Calculated properties

Task: estimate the DFT-PBEsol result for Fe<sub>3</sub>O<sub>4</sub> (iron oxide) [#109].
Answer: density of electronic states g(E) within roughly 0.4 eV on either side of the Fermi level 0.512 states/eV per atom

Q: What does DFT-r2SCAN give for VHf7Si8 [Pmmm]?
A: The density of electronic states g(E) within roughly 0.4 eV on either side of the Fermi level is 0.484 states/eV per atom.

Task: estimate the r2SCAN+rVV10 result for V<sub>2</sub>TaNbO<sub>8</sub> (vanadium tantalum niobium oxide) [#6] (ferromagnetic).
Answer: density of electronic states g(E) within roughly 0.4 eV on either side of the Fermi level 0.368 states/eV per atom, spin polarization near E<sub>F</sub> 70.16 % and maximum site-projected spin moment 1.667 Bohr magnetons

Task: estimate the DFT-PBE result for GeSi<sub>3</sub>Ti<sub>2</sub> [#21] (+2.4% uniaxial strain parallel to [001]).
Answer: density of electronic states g(E) within roughly 0.4 eV on either side of the Fermi level 0.379 states/eV per atom, strain energy per atom 6.371 meV per atom and stress along the uniaxial loading direction (positive for tension) 6.063 GPa